[r²SCAN+rVV10 shifted to the HSE06 gap] AgCdInS₃ (space group Cm, #8): refractive index at 589 nm for light polarized along b = 2.45, refractive index at 589 nm for light polarized at 9° to a = 2.64, refractive index at 589 nm for light polarized nearly perpendicular to the ab plane = 2.69
[r²SCAN+rVV10 shifted to the HSE06 gap] C₁₃H₁₄N₂O₂S (space group P2₁, #4): refractive index at 589 nm for light polarized at 51° to a = 1.61, refractive index at 589 nm for light polarized along b = 1.80, n at 589 nm along the indicatrix axis 39° from the crystallographic c axis = 2.04
[r²SCAN+rVV10 shifted to the HSE06 gap] C₂₀H₁₄Co (space group P1̄, #2): RI at 589 nm (vibration direction 8° from b) = 1.63, n(589 nm, E ⊥ ab) = 1.87, refractive index at 589 nm for light polarized at 26° to a = 2.10
[r²SCAN shifted to the HSE06 gap] CsTa(PO₄)₂ (space group C2/m, #12): refractive index at 589 nm for light polarized along b = 1.68, n at 589 nm along the indicatrix axis 32° from the crystallographic c axis = 1.68, refractive index at 589 nm for light polarized at 36° to a = 1.70